monoclinic HfO₂ with a fluorinated (001) face carrying bridging fluorine at an areal density of 7.6 nm⁻², surface Hf atom (bonded to 4 O and 2 F, and to O of the adsorbate; 1.0 Å below the adsorbate-free surface's top heavy atom) beside intact adsorbed acetylacetone (enol), at a coverage of 0.95/nm²; HSE06 ΔSCF on r²SCAN+rVV10 geometries (remark: its lab check passed, but had no case like this; one of several forms of this termination; the surface is metastable, as it has a lower form; less sure for a transition metal in a compound); Hf 4f7/2 CLS relative to the substrate component 0.13 eV
bare β-Si3N4(0001), surface N atom (bonded to 2 Si, and to C of the adsorbate; 0.3 Å below the adsorbate-free surface's top heavy atom) beside reacted hexafluorobutadiene (split into C2F3 (on N and Si), C2F2 (on N and Si) and F (on Si)), coverage 0.67 per nm²; r²SCAN on r²SCAN+rVV10 geometries (remark: the surface is metastable, as it has a lower form; other products may be lower); atoms-in-molecules (AIM) charge on N in the ground state -1.93 e; Bader charge of N with the core hole (hole charge included) -1.53 e
amorphous indium gallium zinc oxide with an atomic ratio of In:Ga:Zn = 3:1:1, O atom (bonded to 2 In, 1 Ga and 1 Zn; 3.56 Å from the defect) at an O vacancy with one H 2.8 Å away (charge -1; as H on metal; the missing O was bonded to 3 In; the metals nearest to the vacant site are In at 1.6 Å, In at 1.8 Å, In at 2.3 Å, In at 3.2 Å and Ga at 3.6 Å); LAK on r²SCAN geometries (remark: such values missed their lab check; a learned potential made the glass; it may ionize in a larger cell; metals trap two of the electrons, and in HSE06 such forms are almost never as stable as charge +1; the sign means little, as η is near 1); ¹⁷O quadrupole coupling constant (C_Q) 2.71 MHz
SnSe₂ monolayer on a polar CuBiP₂Se₆ monolayer, (√3×√3)R30° on (1×1), polar layer strained to fit, with SnSe₂ on its Cu-bearing face and its dipole pointing toward that face; optB86b-vdW (remark: not checked against measurements); VBM relative to the vacuum level above -5.870 eV; conduction band minimum relative to the top vacuum level -5.352 eV
the aqueous cleavage of the Si-O bond of SiF3-OSiH3 (a cluster model of SiO2) by water (helped by H3PO4), 3 further explicit waters, etchant at 1 mol/L, associative path; r²SCAN-D4/SMD//B3LYP-D4 (remark: this method missed its lab check); Gibbs free energy change from the separated reactants to the product complex at 25 °C 17.6 kJ mol⁻¹
Ti₂N (dititanium nitride) [P4₂/mnm, No. 136], rhodium substituting for titanium; optB86b-vdW on r²SCAN geometries (remark: not checked against measurements); Rh impurity formation energy, referenced to bulk Rh and bulk Ti 2.04 eV
4H-carborundum, sulfur substituting for carbon next to a silicon-site vacancy, on a hexagonal C lattice site and a quasi-cubic Si lattice site, total spin moment 1 μB in the -1 charge state and 0 μB in the -2 charge state; HSE (remark: such energies were too low in their lab check); photon energy of vertical emission on electron capture at charge -1, if radiative 0.50 eV; E_opt (vertical), electron photoionization to the conduction band from charge -2 1.28 eV; vertical emission energy for radiative hole capture at charge state -2 1.86 eV; vertical absorption energy for exciting a valence band electron to the defect at charge -1 2.64 eV
gaseous GeHEt2, name: diethylhydridogermanium; binary-encounter-Bethe (BEB) theory on G0W0 levels//ωB97X-D3(BJ) (remark: not checked against measurements); total electron impact ionisation cross-section at 8 eV 0.0553 Å²; total electron impact ionisation cross-section at 10 eV 0.415 Å²; total electron impact ionisation cross-section at 12 eV 1.14 Å²; total electron impact ionisation cross-section at 15 eV 2.98 Å²; total electron impact ionisation cross-section at 20 eV 6.92 Å²; total electron impact ionisation cross-section at 30 eV 12.4 Å²
C-type yttrium sesquioxide, nitrogen substituting for oxygen, total spin moment of 2 μB in the +3 charge state and 1 μB in the +2 charge state; HSE (remark: it has rearranged away from the named sites; one charge is never the lowest (negative U)); transition level ε(2+/3+) measured from the VBM 1.20 eV; transition level ε(2+/3+) measured down from the CBM 4.46 eV
amorphous Ga-Zn oxide (Ga:Zn = 5:1), O atom (neighbours Ga at 1.89 Å (which has 4 O), Ga at 1.90 Å (4 O), Ga at 2.02 Å (5 O), Ga at 2.05 Å (5 O); 3.69 Å from the defect) at an O vacancy (charge +2; the missing O was bonded to 3 Ga; nearest metals Ga at 1.8 Å, Ga at 1.9 Å, Ga at 2.6 Å, Ga at 3.2 Å and Ga at 3.3 Å), 1 eV broadening, energy scale calibrated to ZnO's measured peak; LAK with a full core hole on r²SCAN geometries (remark: such values missed their lab check; a learned potential made the glass; includes a lasting rearrangement of the glass); O K-edge absorption onset at a cross section of 0.25 Mb 533.53 eV; center of gravity of the O K-edge absorption from 528 to 548 eV 538.93 eV; X-ray absorption peak energy E_p (O K edge, 1st of 3 peaks) 536.0 eV; O K-edge NEXAFS peak energy (2nd peak out of 3) 537.9 eV; energy of the 3rd of 3 peaks in the O K-edge XAS spectrum 540.3 eV
InN (indium mononitride) [P6₃mc, No. 186], In-site Sc at an IDB* on the (101̄0) plane, in the q = 0 charge state; PBEsol on r²SCAN geometries (remark: not checked against measurements); segregation energy at the site closest to the fault plane (negative = bound) -0.050 eV; segregation energy at the lowest-energy site near the fault (negative = bound) -0.056 eV
gaseous VEt3(OH), name: triethyl(hydroxo)vanadium; B2GP-PLYP-D3(BJ)//ωB97X-D3(BJ) (remark: not checked against measurements; spin-contaminated); negative-ion vertical detachment energy 1.72 eV
near-interface V_As in a pseudomorphic In₀.₅Ga₀.₅As/InP(001) heterostructure, in the In₀.₅Ga₀.₅As, 6.6 Å away from interface 1, site bonded to 2 gallium and 2 indium atoms; HSE (remark: one site in one model; one charge is only metastable; this method missed its lab check; includes rebonding); vertical transition level relative to the valence band maximum of In₀.₅Ga₀.₅As, q = +2 → +1 0.16 eV; Franck-Condon relaxation energy in charge state +1 after the vertical transition from +2 0.71 eV; mass-weighted distortion ΔQ (+2/+1) 8.4 amu^½ Å
amorphous indium gallium zinc oxide with an atomic ratio of In:Ga:Zn = 5:1:3, In atom (bonded to 6 O at 2.10 to 2.47 Å), melt-quench model no. 6, without defects; LAK on r²SCAN geometries (remark: such values missed their lab check, which had only other elements; a learned potential made the glass); ¹¹⁵In NQCC (C_Q) 213 MHz
H-covered rutile SnO₂(110) at 3.1 H/nm², starting from the bare surface, reaction 1/2 H2(g) → H(surface), A = 1.29 nm² per surface cell; rev-vdW-DF2//r²SCAN+rVV10 (remark: not checked against measurements; a rebuilt layer, which a real surface needn't reach; electrons probably enter the slab's conduction band, so it's sensitive to the cell and method; sensitive to the slab's thickness); mean energy of reaction for building up this coverage from zero -1.09 eV; incremental reaction energy, averaged from 1.6 per nm² up to this coverage -0.94 eV
Ni adatom at a close-packed Ir(100) step; r²SCAN+rVV10 (remark: this method missed its lab check on barriers; functionals disagree on its spin); diffusion barrier for hops on the terrace above the step 0.904 eV; barrier to adatom hopping along the ascending step edge, on the lower terrace side 0.798 eV; step-down diffusion barrier via the hopping mechanism, relative to the upper-edge site 1.173 eV; ΔE_ES for the hopping mechanism, E_TS(descent) − E_TS(terrace) 0.312 eV; step-edge exchange barrier for downward transport, referenced to the adatom at the upper edge 1.661 eV; ES barrier for descent by exchange, E_saddle(step) − E_saddle(terrace) 0.799 eV
water-solvated [Ge(C₆H₅O)(OH)₃(H₂O)] complex, trigonal bipyramidal, singlet, ligand bound by 1 phenolic O; ligand, in any protonation state: phenolate; B3LYP-D4/C-PCM with no outer waters; O–H bond length for the most positively charged H 0.972 Å; zero-point energy 420.1 kJ mol⁻¹; germanium coordination number (CN) 5
gas-phase dissociative ionization e⁻ + LaCl3(NMe3) → LaCl3 + NMe3⁺ + 2 e⁻; ωB97M-V//ωB97X-D3(BJ) (remark: not checked against measurements); E_th (thermochemical, 0 K) 9.22 eV
Hf (hafnium metal) [P6₃/mmc, No. 194], silver on a lattice site; r²SCAN (remark: not checked against measurements); heat of solution of Ag from bulk silver 0.44 eV
the reaction Hf(NH)F4* + H* → Hf(NH)F3* + HF* on Hf/N-terminated HfN(100); harmonic transition-state theory on RPBE//rev-vdW-DF2 (remark: freeing the products takes more than this barrier; only an estimate, as no saddle converged; a reactant or product has no intact minimum); log10 of the forward rate coefficient in s⁻¹ per surface site at 200 °C, for unit coverages of the reactants -18.9; log10 of the forward rate coefficient in s⁻¹ per surface site at 300 °C, for unit coverages of the reactants -13.3; log10 of the forward rate coefficient in s⁻¹ per surface site at 400 °C, for unit coverages of the reactants -9.3
reaction Ni(tmeda)* → Ni* + tmeda* on Si-terminated NiSi2(111) precovered with 15.6 Ni per nm², 1.15 nm² cell, tmeda: tetramethylethylenediamine; r²SCAN+rVV10//rev-vdW-DF2 (remark: the same calculation in rev-vdW-DF2 missed its lab check on clean surfaces' barriers; the barrier may be too high, as the path starts above the reactants' lowest state; the saddle has no imaginary mode on a rigid slab; the program warned about an electronic state); transition-state energy relative to the adsorbed reactant 0.65 eV; transition-state energy relative to the separately adsorbed products 0.69 eV; transition-state destabilisation relative to the clean surface, both energies referenced to the gas (positive = less stable) 0.45 eV
a shorted capacitor of polar (Pca21) Hf0.5Zr0.5O2 (111) between Ru(0001) electrodes, 6 cation planes thick, ordered alloy, hcp Ru strained to fit the film, abrupt single-domain model, polarization counted from cubic fluorite, with Sn in place of all the outermost cations at its top interface, polarized away from the top interface; LDA on r²SCAN+rVV10 geometries (remark: the same calculation in HSE06 missed its lab check; the film became distorted at an interface); electron Schottky barrier height with polarization pointing away from the interface 2.15 eV; electron SBH at the interface on the head side of the polarization vector 1.77 eV; depth of the valence-band maximum below the electrode Fermi level (P away from the interface) 1.76 eV; p-type Schottky barrier with polarisation pointing towards the interface 2.14 eV
amorphous indium gallium zinc oxide with an atomic ratio of In:Ga:Zn = 2:3:1, O atom (bonded to 1 Ga and 2 Zn; 2.59 Å from the defect) at an O vacancy holding one H (charge -1; as H on metal; the missing O was bonded to 1 In and 2 Ga; nearest metals Ga at 1.7 Å, In at 1.8 Å, Ga at 2.1 Å, Ga at 3.0 Å and Ga at 3.5 Å); LAK on r²SCAN geometries (remark: such values missed their lab check; a learned potential made the glass; the structure isn't a minimum in HSE06; metals trap two of the electrons, and in HSE06 such forms are almost never as stable as charge +1; includes a lasting rearrangement of the glass); ¹⁷O quadrupole coupling constant (C_Q) 3.98 MHz
a-InGaO (In:Ga = 1:5), In atom (bonded to 4 O at 2.01 to 2.14 Å), melt-quench model no. 7, without defects; LAK on r²SCAN geometries (remark: such values missed their lab check, which had only other elements; a learned potential made the glass); ¹¹⁵In NQCC (C_Q) -326 MHz
rhombohedral Sb2Te3 [R-3m], C on Sb's site; HSE (remark: an unsure finite-size correction; a charge may not be stable; this method missed its lab check on levels); zero-phonon line (ZPL) for hole capture at q = -1 0.30 eV; luminescence band maximum for radiative capture of a hole by the defect with charge -1 0.20 eV; free-to-bound emission linewidth at 300 K (hole capture in charge state -1) 0.16 eV
monolayer MgBr₂ on monolayer SnSe₂ (parallel, AbC AbC stacking), sites labeled bottom to top, uppercase for anions and lowercase for cations, strained to the same lattice parameter; r²SCAN+rVV10 (remark: not checked against measurements); spacing of the atomic planes bounding the van der Waals gap 3.277 Å; electrostatic potential jump from the vacuum below to the vacuum above 123.9 mV; interlayer shear mode (SM) frequency for rigid layers 14.3 1/cm; layer-breathing phonon frequency with the layers treated as rigid 28.3 1/cm; electron transfer between the layers (positive when the upper layer gains electrons) -3.21 ×10¹² cm⁻²
Al₀.₂₅Ga₀.₇₅N/Si₃N₄ heterostructure formed on the polar surfaces of Al₀.₂₅Ga₀.₇₅N, N atom (bonded to 1 N at 1.52 Å, 2 Si at 1.90 to 1.92 Å and 1 Ga at 2.13 Å; 0.0 Å from the defect's centre; 1.4 Å into the amorphous Si3N4 from the interface at the metal face (0001) of Al0.25Ga0.75N) at an N dangling bond (backed by two Si and one Ga) (charge +1; 1.4 Å into the amorphous Si3N4 from the interface at the metal face (0001) of Al0.25Ga0.75N) in a stack; PBEsol ΔSCF on HSE06 geometries (remark: atoms' shifts narrowly missed their lab check; one small model of the interface); N 1s core-level shift (CLS) referenced to the same atom in the defect-free cell 1.79 eV; initial-state term of ΔE_B(N 1s) relative to the same atom in the defect-free model 2.33 eV; core-hole screening contribution to the N 1s shift with respect to the same atom in the absence of the defect -0.54 eV
a-GaZnO (Ga:Zn = 2:1), Ga atom (bonded to 5 O at 1.85 to 1.97 Å), melt-quench model no. 8, without defects; LAK on r²SCAN geometries (remark: such values missed their lab check; a learned potential made the glass); NQCC C_Q for Ga-71 -11.6 MHz
clean GaN(101̄0) surface, C atom (in C5HF6O2; bonded to O and 2 C, and to N of the surface) of reacted hexafluoroacetylacetone (enol) (split into C5HF6O2 (on Ga and N) and H (on N)), at a coverage of 1.01/nm²; HSE06 ΔSCF on r²SCAN+rVV10 geometries (remark: its lab check passed, but had no case like this; other products may be lower); C 1s binding energy (referenced to the vacuum level of the adsorbate-free surface, calibrated to one measured line) 292.70 eV
Si at an Ta site in a-Ta₃₉Al₁₄N₄₇, mean of the per-site values; r²SCAN (remark: not checked against measurements; a learned potential made the glass; some hops don't start from their lowest state; only 2 sites gave a value; sites were chosen for an easy hop of the host's atom); defect-pair binding energy with a neighbouring V_Ta (positive: attractive, negative: repulsive) 0.15 eV; vacancy-hop activation energy relative to Ta self-diffusion (migration barrier difference minus binding energy) -0.64 eV
thermal ALD of Rh on Rh(211) from Rh(MeCp)(chd), then O₃, doses: 10 Pa for 2 s then 100 Pa for 10 s, with 5 s purges, chd: 1,3-cyclohexadiene; a mean-field microkinetic model on rev-vdW-DF2 (worse than guessing on published processes) (remark: this model missed its lab check; every site acts as a step edge in the model; the precursor already loosens a ligand as it lands; the model has no sink for the precursor's carbon, so any that stays limits growth; crowding rests on a rough rule; saturation is unsure, as dense layers rebuild the surface; by-products leave only because the model's crowding weakens their binding; unlimited, CVD-like growth from an endless supply of gas, with solid C favoured); net number of Rh atoms deposited per unit area per cycle at 200 °C 50 atoms/nm²
a-InZnO (In:Zn = 2:1), In atom (bonded to 5 O; to 6 O without the defect; 3.85 Å from the defect) at an O vacancy (charge +2; the missing O was bonded to 2 In and 1 Zn; nearest metals In at 2.4 Å, Zn at 2.6 Å, In at 2.8 Å, In at 3.0 Å and In at 3.1 Å); HSE06 on r²SCAN geometries (remark: such values missed their lab check, which had only other elements; a learned potential made the glass); ¹¹⁵In NQCC (C_Q) -242 MHz